First-principles data

When a 2D form of WReS3Se is calculated with MS2 (remark: doubtful), the work function is 4.5 eV.

We ran DFT-PBE on Sr2FeVO6 in P4/mmm (at 4 GPa) and found that its net magnetic moment is 0.3 μB per atom.

When gallium yttrium nitride (GaY2N3) in P3m1 is calculated with HSE06@PBE, the calculated smallest direct gap is 1.851 eV.

When Li2TaNbO6 in P4/m is calculated with HSE06@PBE, the calculated band gap is 3.9 eV.